We ran DFT-PBEsol on the 180° DW on (010) in o-ZrO2 (Pca21) (with the tetragonal pattern reversed and the polar layers in register, which is locally Pbca, at -3% biaxial strain across the polar axis) (remark: not checked against measurements) and found that its barrier for the whole wall to move one step, with oxygen staying in its cation tetrahedron is 323.4 mJ/m² and its polarisation jump ΔP across the wall, oxygen not leaving its cation tetrahedron is 128.9 μC/cm2.